DFT results

ωB97X-D3(BJ) predicts that the transition state of the gas-phase ligand exchange Sb(N(CH3)2)3 + Al(CH3)3 → Sb(N(CH3)2)2(CH3) + Al(N(CH3)2)(CH3)2 (singlet path) has an Al···N separation in the nascent bond of 1.92 Å and a MBO(Al···N) for the bond being formed of 0.61.